Computed values

At the r²SCAN level, SrCa2 [I4/mmm] shows an average QTAIM charge of Sr of 0.79 e and an average QTAIM charge of Ca of -0.36 e.
At the r²SCAN+rVV10 level, In2VTe4 [P-3m1] shows a d(log moment)/d(log volume) of 0.12 and an incompressibility K of 28.5 GPa.
At the r²SCAN+rVV10 level, Ca4Mg[B4O6(OH)6](CO3)2 [C2/m] shows a m_h* (∥ b) of 4.3 m_0 and a hole eff. mass (2° from c) of 4.9 m_0.
At the r²SCAN level, Zr6Zn5Sn [Immm] shows an average interband ε₂ between 800 and 2500 nm of 36.
According to r²SCAN+rVV10, SrRuSb2 [P4/nmm] has an interband imaginary permittivity ε″ at 0.5 eV of 6.8, an interband imaginary permittivity ε″ at 0.75 eV of 12, an interband imaginary permittivity ε″ at 1 eV of 16, an interband imaginary permittivity ε″ at 1.25 eV of 23, an interband imaginary permittivity ε″ at 1.5 eV of 23 and an interband imaginary permittivity ε″ at 2 eV of 11.
At the r²SCAN level, Pd12PtAu3 [P4/mmm] shows a magnetic moment at the Pt site of 0.55 μ_B.
At the r²SCAN level, ScHf2Zr [Imm2] shows a ρλ along the worst axis of 29.6 ×10⁻¹⁶ Ω m².
According to HSE06, Fe2TiO4 [P21] has a theoretical minimum direct band gap of 2.27 eV. Measurements on Fe2TiO4 (Fd-3m) find a band gap of 2.12 eV.
According to r²SCAN+rVV10, CrTeS4 [P2/m] has a density of electronic states at ε_F of 0.074 per eV per atom.
According to r²SCAN, ZnScAlO4 [Imma] has a density of states effective mass for electrons of 0.40 m_0, an effective density of states in the conduction band at 300 K of 6.3e+18 per cm³, an energy separation between the two lowest conduction bands of 0.75 eV, a valence-band hole effective mass of 2.0 m_0, a hole DOS mass m_dh of 4.1 m_0 and a hole effective density of states (Nv) at 300 K of 2.1e+20 per cm³.
According to r²SCAN+rVV10, NH4Sc(NH3)F4 [C2] has an average Bader volume of Sc of 8.2 Å3, an average Bader volume of N of 14.9 Å3, an average Bader volume of H of 2.7 Å3 and an average Bader volume of F of 15.5 Å3.
At the r²SCAN+U level, NaFe3O5 [Pnnm] shows an average QTAIM charge of Na of 0.88 e, an average QTAIM charge of Fe of 1.87 e and an average QTAIM charge of O of -1.30 e.
According to r²SCAN, Pd5Ga [C2/m] has a closest Pd–Ga contact distance of 2.59 Å and a d_NN(Pd–Pd) of 2.70 Å.
According to HSE06, RbSnI2Br [P21/m] has a theoretical minimum direct band gap of 3.18 eV, a theoretical fundamental gap including spin–orbit effects of 3.02 eV and a theoretical lowest direct energy gap with spin–orbit effects of 3.07 eV.
At the r²SCAN+rVV10 level, C5H5AgO4 [P21] shows a ratio of bulk to shear moduli (K/G) of 3.22, a longitudinal acoustic velocity of 3.04 km s⁻¹, a shear wave velocity of 1.42 km s⁻¹, a Debye-averaged speed of sound of 1.60 km s⁻¹, a θ_Debye of 223 K and a minimum phonon thermal conductivity of 0.72 W/m-K.
At the r²SCAN level, Y8PtSe4S3 [R-3m] shows a ρλ along the worst axis of 36.2 ×10⁻¹⁶ Ω m².